First-principles data

With a mean-field microkinetic model on optB88-vdW//rev-vdW-DF2 (worse than guessing on published processes), we obtain for Ru thermal ALD on Ru(0001) with Ru$_3$(CO)$_{12}$ as the precursor and HCHO as the co-reactant (doses: 10 Pa for 2 s then 100 Pa for 10 s, with 5 s purges) (remark: this model missed its lab check; the model has no sink for the precursor's carbon, so any that stays limits growth; unlimited, CVD-like growth from an endless supply of gas, with solid C favoured) a net Ru growth per cycle at 100 °C of 2.2 atoms/nm², a net Ru growth per cycle at 200 °C of 2600 atoms/nm², a net Ru growth per cycle at 300 °C of 5400 atoms/nm² and a net Ru growth per cycle at 400 °C of 5600 atoms/nm². With a mean-field microkinetic model on rev-vdW-DF2 (worse than guessing on published processes), we obtain for thermal ALD of RuSi on Ru/Si-terminated CsCl-type RuSi(110) from Ru(tmm)(CO)3, then Si3H8 (doses: 10 Pa for 2 s then 100 Pa for 10 s, with 5 s purges, tmm: trimethylenemethane) (remark: this model missed its lab check; the model has no sink for the precursor's carbon, so any that stays limits growth; no growth of RuSi, with solid C favoured; that may be false, as this functional puts deposition too far uphill) a net Ru growth per cycle at 200 °C of 0.00 atoms/nm² and a net Si growth per cycle at 200 °C of 0.00 atoms/nm².